Within r2SCAN+SOC, iridium monosilicide (space group P21/c, #14) ((001) biaxial strain, ε = -1.2%) is found to have a calculated E_g of 0.0 eV.